At the DFT-r2SCAN level, an In atom (bonded to 6 O; 3.86 Å from the defect) at an O vacancy holding one H (charge -1; as H on metal; the missing O was bonded to 2 In and 2 Ga; nearest metals In at 1.9 Å, Ga at 1.9 Å, Ga at 2.1 Å, In at 2.6 Å and Ga at 3.5 Å) in amorphous indium gallium oxide with an atomic In:Ga ratio of 2:1 (remark: such values missed their lab check, which had only other elements; a learned potential made the glass; metals trap two of the electrons, and in HSE06 such forms are almost never as stable as charge +1) shows a ¹¹⁵In nuclear quadrupole coupling constant (C_Q) of 168 MHz and an asymmetry parameter of the nuclear quadrupole interaction of 0.18.

At the DFT-r2SCAN level, an In atom (bonded to 5 O and 1 H; to 6 O without the defect; 2.36 Å from the defect) at an O vacancy holding one H (charge +1; as H on metal; the missing O was bonded to 3 In; nearest metals In at 2.0 Å, In at 2.5 Å, In at 3.2 Å, In at 3.3 Å and Ga at 3.5 Å) in amorphous In-Ga-Zn oxide (In:Ga:Zn = 3:2:1) (remark: such values missed their lab check, which had only other elements; a learned potential made the glass) shows a ¹¹⁵In nuclear quadrupole coupling constant (C_Q) of 224 MHz and an asymmetry parameter of the nuclear quadrupole interaction of 0.82.